Computed values

formula	space group	theory	magnetic moment [μB/atom]
tetragonal K2CrBr4F	P4/mmm, no. 123	r2SCAN+U	0.00
cubic Cs2HgS	Fm-3m, no. 225	PBE	0.00
trigonal Rb2Sr4PbBi2	P-3m1, no. 164	r2SCAN	0.00
monoclinic Cs2Li3CrTe4	P2_1/m, no. 11	r2SCAN	0.30